Calculated properties

DD-PBE0 run on O2 as a molecular interstitial in an amorphous oxide with cation composition In:Ga = 1:5, next to a void, where at charge 0 it settles as triplet-state O2, both O atoms lacking metal bonds, Fermi level at the bottom of the conduction band, O2 gas as the reference state (remark: a learned potential made the glass; not checked against measurements, and a related check on crystals missed; without dispersion; one site in one model) finished: formation energy (charge 0) = 1.21 eV, formation energy (charge -2) = -1.84 eV
r2SCAN meta-GGA run on Nb on Hf's site near the interface of monoclinic HfO2(001) on amorphous SiO2, 1.0 Å into the monoclinic HfO2 from interface 2, at a site bonded to 7 O, Fermi level at the VBM of monoclinic HfO2, against bcc Nb and hcp Hf (remark: one site in one model; not checked against measurements) finished: formation energy (charge +1) = 0.03 eV, formation energy (charge 0) = 3.51 eV, formation energy (charge -1) = 7.84 eV
r2SCAN meta-GGA run on an O vacancy near the interface of amorphous ZrO2 on amorphous SiO2, 4.7 Å into the amorphous ZrO2 from interface 2, at a site bonded to 2 Zr, Fermi level at the VBM of amorphous ZrO2, against O2 molecules (remark: one site in one model; includes a wider rearrangement of the stack; not converged with the cell's size; an unsure charge correction; a lower structure may be missing; not checked against measurements) finished: formation energy (charge +2) = -0.84 eV
HISS run on near-interface H interstitial in SiO2/Ge(001), 2.4 Å into the amorphous SiO2 from interface 2, bonded to 1 O at charge +1, bonded to 1 H at charge -1, Fermi level at the VBM of Ge, against H2 molecules (remark: one site in one model; its depth differs with its charge; not checked against measurements) finished: formation energy (charge +1) = -0.26 eV
HSE06 hybrid DFT run on As on Si's site near the interface of pseudomorphic Si0.75Ge0.25 on Si(001), 2.0 Å into the Si from interface 1, at a site bonded to 4 Si, Fermi level at the VBM of Si0.75Ge0.25, against grey As and Si (remark: one site in one model; not checked against measurements) finished: formation energy (charge +1) = -0.23 eV
HSE06 hybrid DFT run on O_i near the a-HfO2/a-In2O3 interface, d = 6.8 Å from interface 1 (a-In2O3 side), In_1O_2 neighbour shell at q = +2, In_4 at q = -2, E_F = E_V of a-In2O3, O2 molecule reservoir (remark: one site in one model; includes a wider rearrangement of the stack; its depth differs with its charge; not checked against measurements) finished: formation energy (charge -2) = 5.18 eV
HSE06 hybrid DFT run on Ga replacing As near the interface between an Al2O3 overlayer and cation-terminated In0.5Ga0.5As(001), 2.6 Å into the In0.5Ga0.5As from interface 1, the upper cation-terminated (001) face of In0.5Ga0.5As against Al2O3, at a site bonded to 2 Ga + 2 In, Fermi level at the VBM of In0.5Ga0.5As, against α-Ga and grey As (remark: one site in one model; includes a wider rearrangement of the stack; a hybrid's energy for a metal is a doubtful reference; not checked against measurements) finished: formation energy (charge -1) = 2.43 eV
RPBE//rev-vdW-DF2 run on nitrogen adatom on Si-terminated CoSi2(111) bearing 9.9 preadsorbed nitrogen atoms per square nanometre, surface cell area 1.12 nm² (remark: the same calculation in rev-vdW-DF2 missed its lab check on clean surfaces; the surface itself rearranges; the layer rearranges into a higher form than its reference, and a lower one may exist; may include a further rebuilding of the surface) finished: formation energy (against NH3(g) and H2(g)) = 0.60 eV, change in adsorption energy from the clean surface (positive if weaker) = -1.17 eV
r2SCAN+rVV10//rev-vdW-DF2 run on atomic Al adsorbed on Al/Ni-terminated NiAl(110) precovered with 5.3 Al(CH3) per nm², surface cell area 0.94 nm² (remark: the same calculation in rev-vdW-DF2 missed its lab check on clean surfaces) finished: formation energy (against Al(s)) = 0.16 eV, change in adsorption energy from the clean surface (positive if weaker) = -0.12 eV
r2SCAN meta-GGA run on vacant Si site near the interface of Al2O3 on 4H-SiC(0001), 3.3 Å into the 4H-SiC from interface 1, the Si face, (0001), of 4H-SiC against Al2O3, at a site bonded to 4 C, Fermi level at the VBM of 4H-SiC, against Si (remark: one site in one model; the defect moves or rebonds away from this site; not checked against measurements) finished: formation energy (charge +2) = 4.65 eV, formation energy (charge +1) = 5.65 eV, formation energy (charge 0) = 7.36 eV
rev-vdW-DF2 run on Ti(CH3)2 adsorbate on the Si/Ti-terminated Ti5Si3(0001) facet (remark: this method missed its lab check; the program warned about an electronic state) finished: formation energy (against Ti(s), CH4(g) and H2(g)) = -0.38 eV
HSE06 hybrid DFT run on a Si vacancy near the interface of SiO2 on relaxed Si0.5Ge0.5(001), 0.8 Å into the Si0.5Ge0.5 from interface 2, at a site bonded to 1 Ge + 2 O + 1 Si, Fermi level at the VBM of Si0.5Ge0.5, against Si (remark: one site in one model; not checked against measurements) finished: formation energy (charge 0) = 2.70 eV
HSE06 (relaxed in HSE06) run on F interstitial in amorphous In-Ga-Zn-O (In:Ga:Zn = 1:1:2), site where it relaxes to a fluoride ion in charge state -1, d(F–Zn) = 1.95, 2.47 Å, d(F–Ga) = 2.00 Å, E_F = E_CBM, μ_F = ½E(F2) (remark: a learned potential made the glass; not checked against measurements; one site in one model) finished: formation energy (charge -1) = -2.91 eV
DD-PBE0 run on O2 as a molecular interstitial in an amorphous oxide with cation composition Ga:Zn = 1:1, for E_F at the CB minimum and a reservoir of O2 gas, at the edge of a void where it settles at charge 0 as triplet O2 with a 2.33 Å O–Zn bond, the remaining O having zero metal coordination (remark: a learned potential made the glass; not checked against measurements, and a related check on crystals missed; without dispersion; one site in one model; includes a lasting rearrangement of the glass) finished: formation energy (charge -2) = -2.57 eV
r2SCAN+rVV10//rev-vdW-DF2 run on Ni(CO) adsorbed on Ni-terminated δ-Ni2Si(100) (axes b < a < c) precovered with 5.7 CO per nm², 1.05 nm² cell (remark: the same calculation in rev-vdW-DF2 missed its lab check on clean surfaces) finished: formation energy (against Ni(s), CH4(g), H2O(g) and H2(g)) = 1.26 eV, change in adsorption energy from the clean surface (positive if weaker) = 0.06 eV
r2SCAN meta-GGA run on an O vacancy near the interface of amorphous ZrO2 on amorphous Al2O3, 0.0 Å into the amorphous Al2O3 from interface 1, at a site bonded to 2 Al + 1 Zr, Fermi level at the VBM of amorphous ZrO2, against O2 molecules (remark: one site in one model; not checked against measurements) finished: formation energy (charge 0) = 6.52 eV
r2SCAN+rVV10//rev-vdW-DF2 run on adsorbed Ni(cyclo[C(CHCH3)CHCHCHCH]) on an Ni2Al3(10-11) surface with an Al top layer (remark: the same calculation in rev-vdW-DF2 missed its lab check) finished: formation energy (against Ni(s), CH4(g) and H2(g)) = 5.57 eV
optB88-vdW//rev-vdW-DF2 run on SiHI2 adsorbed on Si-terminated MnP-type RhSi(011) (axes b < a < c) precovered with 4.4 PF3 per nm², surface cell area 1.58 nm² (remark: the same calculation in rev-vdW-DF2 missed its lab check on clean surfaces) finished: formation energy (against HI(g), SiH4(g) and H2(g)) = -1.69 eV
RPBE//rev-vdW-DF2 run on Cu(CH3CH(CH3)NC(CH2)NCH(CH3)CH3) adsorbed on Al/Cu-terminated η2-CuAl(001) (axes b < c < a) (remark: the same calculation in rev-vdW-DF2 missed its lab check) finished: formation energy (against Cu(s), CH4(g), NH3(g) and H2(g)) = 8.73 eV
optB88-vdW//rev-vdW-DF2 run on Ni(CH3)Cl adsorbate on Ni(111) (remark: the same calculation in rev-vdW-DF2 missed its lab check) finished: formation energy (against Ni(s), CH4(g), HCl(g) and H2(g)) = -0.18 eV
HSE06 hybrid DFT run on vacancy on the Ga site near the interface of HfO2 and GaN (0001), GaN/HfO2, Ga-polar (0001) GaN at interface 1, 3.5 Å into GaN, 4×N coordination, E_F at VBM of GaN, against α-Ga (remark: one site in one model; the defect moves or rebonds away from this site; includes a wider rearrangement of the stack; a hybrid's energy for a metal is a doubtful reference; not checked against measurements) finished: formation energy (charge +3) = 1.96 eV, formation energy (charge +2) = 3.28 eV
r2SCAN meta-GGA run on interstitial In near the interface of amorphous SiO2 on amorphous InGaZnO4 (model 2), 0.6 Å into the amorphous SiO2 from interface 1, bonded to 6 O at charge +3, bonded to 6 O at charge +1, Fermi level at the VBM of amorphous InGaZnO4, against tetragonal In (remark: one site in one model; not checked against measurements) finished: formation energy (charge +2) = -2.76 eV, formation energy (charge +1) = -1.81 eV
r2SCAN meta-GGA run on Cl_i in a-InGaZnO4 (quench rate 270 K/ps), at a site where it is a chloride anion at net charge -1, Cl bound to In neighbors at 2.53 and 2.71 Å, electron chemical potential at the CBM, μ_Cl = ½μ(Cl2) (remark: a learned potential made the glass; not checked against measurements; one site in one model) finished: formation energy (charge -1) = -1.89 eV
HISS run on interstitial O near the interface of orthorhombic Hf0.5Zr0.5O2(100) on amorphous SiO2, 1.2 Å into the amorphous SiO2 from interface 1, bonded to 1 O + 1 Si at charge +2, bonded to 1 Hf + 1 Si at charge -2, Fermi level at the VBM of orthorhombic Hf0.5Zr0.5O2, against O2 molecules (remark: one site in one model; includes a wider rearrangement of the stack; the defect moves or rebonds away from this site; not checked against measurements) finished: formation energy (charge +2) = -2.57 eV
HISS run on O-vacancy defect near the interface of an amorphous HfO2 film on amorphous Al2O3, a-HfO2, 5.5 Å from interface 1, 3-Hf-bonded site, E_F at a-HfO2 VBM, chemical potential from the O2 molecule (remark: one site in one model; not converged with the cell's size; not checked against measurements) finished: formation energy (charge +1) = 1.92 eV
HSE06 hybrid DFT run on interstitial H near the interface of ZrO2/SiO2 on Si(001), 1.4 Å into the amorphous ZrO2 from interface 3, the second interface of SiO2 with ZrO2, bonded to 1 O at charge +1, bonded to 2 Zr at charge -1, Fermi level at the VBM of Si, against H2 molecules (remark: one site in one model; not checked against measurements) finished: formation energy (charge +1) = -0.41 eV
r2SCAN meta-GGA run on vacant Si site near the interface of SiO2 on 4H-SiC(11-20), 3.8 Å into the 4H-SiC from interface 1, at a site bonded to 4 C, Fermi level at the VBM of 4H-SiC, against Si (remark: one site in one model; not checked against measurements) finished: formation energy (charge -1) = 8.46 eV, formation energy (charge -2) = 10.48 eV, formation energy (charge -3) = 13.00 eV, formation energy (charge -4) = 16.03 eV
r2SCAN meta-GGA run on O interstitial in amorphous In-Ga-Zn-O (In:Ga:Zn = 4:1:1), at a site where it rests at charge 0 as a peroxide ion, with O bonded to Ga at 1.94 Å, Zn at 2.11 Å, In at 2.47 Å, and O bonded to In at 2.25 Å, In at 2.29 Å, Fermi level at the conduction band minimum, against ½O2 (remark: a learned potential made the glass; not checked against measurements, and a related check on crystals missed; a single hole may be bound too weakly; one site in one model) finished: formation energy (charge -1) = 0.02 eV
optB88-vdW//rev-vdW-DF2 run on Rh(100) slab with adsorbed atomic Si (remark: the same calculation in rev-vdW-DF2 missed its lab check) finished: formation energy (against SiH4(g) and H2(g)) = -2.12 eV
HISS run on Hf substituting for Si near the interface between HfO2 and Si(001), 1.3 Å into the Si from interface 2, the lower (001) face of Si against HfO2, at a site bonded to 4 Si, Fermi level at the VBM of Si, against hcp Hf and Si (remark: one site in one model; includes a wider rearrangement of the stack; its depth differs with its charge; a hybrid's energy for a metal is a doubtful reference; not checked against measurements) finished: formation energy (charge +1) = 2.07 eV
HSE06 hybrid DFT run on interstitial oxygen in amorphous indium zinc oxide (In:Zn = 2:1), site hosting a peroxo group at defect charge 0, each O bound to two In (2.21, 2.37 Å for one and 2.18, 2.18 Å for the other), Fermi level at the bottom of the conduction band, with respect to 1/2 O2 (remark: a learned potential made the glass; not checked against measurements, and a related check on crystals missed; one site in one model; includes a lasting rearrangement of the glass) finished: formation energy (charge 0) = 0.66 eV, formation energy (charge -2) = -0.50 eV
rev-vdW-DF2 run on SiH2CH3/IrSi(011) (b < a < c setting, Si-terminated) with 8.9 Cl/nm² preadsorbed, surface cell area 1.57 nm² (remark: this method missed its lab check on clean surfaces) finished: formation energy (against CH4(g), SiH4(g) and H2(g)) = -0.88 eV, change in adsorption energy from the clean surface (positive if weaker) = 0.46 eV